{"formula": "Si vacancy with added H near the interface of SiO2 on Si0.75Ge0.25(001) strained to Si", "case": "at a depth of 0.9 Å in the Si0.75Ge0.25 from interface 1", "xc": "r²SCAN", "remark": "one site in one model; the passivant doesn't stay bonded at the defect; the defect moves or rebonds away from this site; includes a wider rearrangement of the stack; the same calculation in HSE06 missed its lab check", "trap energy ET − EV for the 0/-1 transition, with respect to the Si0.75Ge0.25 valence band [eV]": 0.46}